compound; space group; system; functional; remark; result
gaseous Si(CF3)Cl⁻; -; doublet, anion of: chloro(trifluoromethyl)silicon; ωB97X-D3(BJ); -; "d(Si–C) 1.993 Å; d(Si–Cl) 2.197 Å; angle between the Si–C and Si–Cl bonds 94 degrees"
GeH4 adsorbed on monolayer MoS2 (freestanding); -; associative (non-dissociative) adsorption at 0.72 nm⁻²; HSE06-D3//r2SCAN+rVV10; not checked against measurements; adsorption energy E_ads (negative = exothermic) -0.32 eV
hexagonal AgPbY; No. 189; r2SCAN lattice parameters and atomic positions; r2SCAN + Boltzmann transport with a constant relaxation time; "this method missed its lab check on Hall coefficients for a constant mean free path; so anisotropic that a polycrystal's value can lie far from the mean"; "295 K ordinary Hall coeff. (low field, B along a, − for electrons, + for holes) -52.7 ×10⁻¹⁰ m³/C; normal Hall coefficient at 295 K in a weak magnetic field parallel to c (negative for n-type conduction) 198 ×10⁻¹⁰ m³/C; directionally averaged low-field Hall coefficient R0 at T = 295 K 30.8 ×10⁻¹⁰ m³/C"
amorphous In2O3 (a-In2O3); -; "In atom (bonded to 6 O; to 5 O without the defect; 3.65 Å from the defect) at an O vacancy holding one H (charge -1; as H on metal; the missing O was bonded to 3 In; nearest metals In at 1.8 Å, In at 1.9 Å, In at 2.2 Å, In at 3.5 Å and In at 3.5 Å)"; r2SCAN; "such values missed their lab check, which had only other elements; a learned potential made the glass; it may ionize in a larger cell; metals trap two of the electrons, and in HSE06 such forms are almost never as stable as charge +1"; "¹¹⁵In NQCC (C_Q) -158 MHz; electric field gradient asymmetry parameter 0.70"
the aqueous cleavage of the Si-N bond of Si(OH)3-NH2 (a cluster model of silicon nitride) by water (helped by H3PO4); -; 3 further explicit waters, etchant at 1 mol/L, associative path; LC-ωPBE-D3(BJ)/SMD//B3LYP-D4; "this method missed its lab check; the change with temperature is unreliable; ωB97M-V's Si-N barriers are far below those from measured etch rates"; "log10 of the per-bond transition state theory rate in s⁻¹ at 80 °C in 1 M etchant 5.0; log10 of the per-bond transition state theory rate in s⁻¹ at 160 °C in 1 M etchant 6.5"
gaseous RuOCl; -; name: chlorooxoruthenium; binary-encounter-Bethe (BEB) theory on Hartree-Fock orbitals with an ωB97M-V threshold; "not checked against measurements; its ionization threshold is unsure; Hartree-Fock's electronic state may differ from DFT's; a ground state's spin is unsure"; "electron-impact total ionization cross section (TICS) at 10 eV 0.0181 Å²; electron-impact total ionization cross section (TICS) at 12 eV 0.221 Å²; electron-impact total ionization cross section (TICS) at 15 eV 1.17 Å²; electron-impact total ionization cross section (TICS) at 20 eV 3.11 Å²; electron-impact total ionization cross section (TICS) at 30 eV 5.84 Å²; electron-impact total ionization cross section (TICS) at 50 eV 8.18 Å²"
Ta(HBr)(NH)Br adsorbed on the nitrogen-terminated (10-11) face of epsilon-phase TaN; -; -; rev-vdW-DF2; -; "Bader net charge Q_ads -0.53 e; Δφ on adsorption at 1.12 nm² per adsorbate -0.53 eV; maximum harmonic vibrational wavenumber of the adsorbate 3316 1/cm"
breaking of the Si-N bond of the SiN_x model cluster Si(NH2)2F-NH2 by the HF/H3O⁺ pair in water; -; associative route in 1 M pre-associated etchant with 3 extra explicit solvent waters; ωB97M-V/C-PCM//B3LYP-D4; "this method missed its lab check; the change with temperature is unreliable; a lower path may exist; ωB97M-V's Si-N barriers are far below those from measured etch rates"; common logarithm of the transition-state theory (TST) rate per bond per second with 1 molar pre-associated etchant at 80 °C 5.2
one Kr atom on free-standing graphene with a ten-atom hole (two fused rings) whose 8 rim atoms each carry one H; -; -; transition-state theory on r2SCAN+rVV10; "not checked against measurements; rough, by a factor of ten or more; no tunnelling"; "log10 k (through-sheet barrier-crossing rate k in s⁻¹ per opening, from gas at 1 bar, 25 °C) -1.4; log10 A (through-sheet barrier-crossing prefactor A in s⁻¹ per opening, from gas at 1 bar, 25 °C) 5.9; log10 k (through-sheet barrier-crossing rate k in s⁻¹ per opening, from gas at 1 bar, 400 °C) 2.9; log10 A (through-sheet barrier-crossing prefactor A in s⁻¹ per opening, from gas at 1 bar, 400 °C) 6.1"
the gas-phase reaction Ni(dmamp)2 + H2O → Ni(OH)(dmamp) + Hdmamp; -; dmamp: 1-dimethylamino-2-methyl-2-propoxo; ωB97M-V//PBE0-D3(BJ); "not checked against measurements; a ground state's spin is unsure"; "298 K reaction enthalpy 90.8 kJ mol⁻¹; Gibbs free energy of reaction at 298 K and 1 bar 63 kJ mol⁻¹; Gibbs free energy of reaction at 500 K and 1 bar 44 kJ mol⁻¹; Gibbs free energy of reaction at 700 K and 1 bar 25 kJ mol⁻¹"
dissociation of adsorbed Ni(cyclo[CCHCHCHCH])(CH2CHCH2) into Ni(CH2CHCH2)* and cyclo[CCHCHCHCH]* on Ni(111); -; -; RPBE//rev-vdW-DF2; no saddle, and the path may rise further; peak energy of the proposed reaction pathway with respect to the adsorbed reactant 0.69 eV
formation of CH2CNC* and CN* from CNC(CH2)NC* on ruthenium (0001) precovered with CH at an areal density of 7.9 × 10¹⁴ cm⁻²; -; surface cell area 1.02 nm²; harmonic transition-state theory on RPBE//rev-vdW-DF2; "the layer rearranges into a lower form than its reference; the layer has a lower arrangement that the search missed; counts from the reactant's rearranged layer"; "base-10 logarithm of the forward reaction rate constant in s⁻¹ at 200 °C 1.2; base-10 logarithm of the forward reaction rate constant in s⁻¹ at 300 °C 3.4; base-10 logarithm of the forward reaction rate constant in s⁻¹ at 400 °C 5.0; log10 kb (s⁻¹ per site, unit coverages) at 300 °C 2.3"
(101) surface of α-cristobalite SiO2 with 4.9 single Si-OH groups per nm²; -; MoCl5 adsorbed, 1.63 nm² supercell; transition-state theory on HSE06-D3(BJ)//r2SCAN+rVV10; "not checked against measurements; includes a surface proton's move"; "Ea(molecular desorption, 250 °C) in the Arrhenius rate law 1.14 eV; log10[k_des,mol (s⁻¹)] at 150 °C 5.2; log10[k_des,mol (s⁻¹)] at 250 °C 7.8; log10[k_des,mol (s⁻¹)] at 350 °C 9.5; log10[k_des,mol (s⁻¹)] at 450 °C 10.8"
oxygen-deficient m-HfO2, S.G. P21/c, 3.12% of the oxygen sublattice vacant without charge compensation; -; epitaxially constrained to the polar phase's -2% biaxially strained (111) plane, in its own most stable orientation, Hf32O62 cell; LDA; "not checked against measurements; the monoclinic phase is strongly distorted"; ΔE relative to the polar Pca2_1 film 20.1 meV per formula unit
pair of neutral Ca and Cr atoms in vacuum; -; lowest state identified, atoms colliding head-on, vs. initial relative kinetic energy; scalar-relativistic Hartree-Fock; not checked against measurements; "minimum interatomic separation R_min in a collision at 1 eV 2.561 Å; minimum interatomic separation R_min in a collision at 3 eV 2.109 Å; minimum interatomic separation R_min in a collision at 10 eV 1.620 Å; minimum interatomic separation R_min in a collision at 30 eV 1.265 Å; minimum interatomic separation R_min in a collision at 100 eV 0.940 Å; minimum interatomic separation R_min in a collision at 300 eV 0.703 Å"
amorphous Al2O3 film on amorphous SiO2; -; "O atom (bonded to 1 Si at 1.61 Å and 1 Al at 1.72 Å with an angle of 122°; 4.0 Å from the defect's centre; 0.8 Å into the amorphous SiO2 from the interface) at interstitial H (charge -1; 0.3 Å into the amorphous SiO2 from the interface) in a stack"; HSE06 ΔSCF; "atoms' shifts narrowly missed their lab check; one small model of the interface; includes a wider rearrangement of the stack; atoms move off their sites; includes this model's interface dipole; not converged with the cell's size"; O 1s core-level shift with respect to the mean binding energy in the interior of a-Al2O3 without the defect -1.13 eV
Rh2Si-terminated MnP-type RhSi(101) / 4 atomic planes of hcp Ru(0001) / Rh2Si-terminated MnP-type RhSi(101) junction; -; listed from the bottom up, matched at 3:12:3 surface cells, strained by up to 2.8%, close-packed rows parallel, the two leads twinned; PBEsol + Landauer transport; "the same calculation in r2SCAN missed its lab check on sharp joins of pure metals; an idealized interface; may not be converged; sensitive to the cell, as the crystal has few channels"; "ASR (area-specific resistance) 11.3 fΩ m²; mean reflection coefficient for electrons 68.2 %; Landauer conductance divided by cross-sectional area 0.06044 ×10¹⁵ S/m²"
reaction Ru(acac)3(g) + SiCl4(g) + 25/2 H2(g) → RuSi(s) + 15/2 C2H4(g) + 4 HCl(g) + 6 H2O(g); -; acac: acetylacetonate; optB88-vdW//rev-vdW-DF2; this method missed its lab check, putting depositions too far uphill; "ΔE_elec of reaction 3.06 eV; reaction free energy at 200 °C with each gas at 1 bar 0.52 eV; reaction free energy at 300 °C with each gas at 1 bar -0.26 eV; reaction free energy at 400 °C with each gas at 1 bar -1.00 eV"
amorphous HfO2 with 6.7 OH/nm²; -; "reaction O-H* + HfCl4 → O-HfCl3* + HCl at a full inhibitor layer of bis(dimethylamino)dimethylsilane (bound by SiMe2(NMe2)2 + H* → SiC4H12N* + C2H7N; 1.7 per nm²), less one molecule per cell,, supercell area 1.19 nm², p_gas = 10 Pa"; transition-state theory on r2SCAN+rVV10; "not checked against measurements; from a constrained structure, not a true saddle; one patch of a glass that a learned potential made; the true top may be higher; with estimated vibrations"; "Arrhenius activation energy of the reaction from the adsorbed state at 250 °C 0.86 eV; log10 A (s⁻¹), reaction from the adsorbed state, 250 °C 13.1; log10 k_fwd (k_fwd in s⁻¹, adsorbed reactant) at 250 °C 4.8; base-10 logarithm of the reactive sticking coefficient, 250 °C 0.0"
elementary step C2H5* + O* → C2H4* + OH* on Mo(110); -; -; RPBE//rev-vdW-DF2; not checked against measurements; ΔrE for separately adsorbed species 0.68 eV
Au5Sn; R32; r2SCAN structure; r2SCAN + spin-orbit coupling + Boltzmann transport with a constant relaxation time; "the same calculation in r2SCAN missed its lab check on Hall coefficients for a constant mean free path; the mean Hall coefficient's sign depends on the scattering that is assumed"; "295 K ordinary Hall coeff. (low field, B along a, − for electrons, + for holes) -0.667 ×10⁻¹⁰ m³/C; normal Hall coefficient at 295 K in a weak magnetic field parallel to c (negative for n-type conduction) 0.899 ×10⁻¹⁰ m³/C; directionally averaged low-field Hall coefficient R0 at T = 295 K -0.145 ×10⁻¹⁰ m³/C"
CH2NH2(a) → CHNH2(a) + H(a) on IrAl(110)-Al/Ir; -; -; RPBE//rev-vdW-DF2; not checked against measurements; ΔrE for separately adsorbed species -0.36 eV
alpha-Al2O3; R-3c; vacancy of O next to interstitial H, charge 0, spin 1/2, about C1 symmetry, nucleus: Al with 5 O at 1.87 to 2.02 Å, with the most spin; DD-PBE0 on HSE06 geometries; "this charge is never the stable one; the isotropic part lacks core polarization"; "isotropic component of the aluminum-27 hyperfine interaction 822 MHz; ²⁷Al anisotropic hyperfine constant b (A∥ = a + 2b) 30.7 MHz"
gas-phase reaction AlCpCl2 → AlCl2 + Cp; -; -; a collision-limit estimate on ωB97M(2)//PBE0-D3(BJ) with Lindemann falloff; not checked against measurements; decadic logarithm of the maximum rate coefficient in s⁻¹ at 300 °C in 100 Pa of N2 -11.9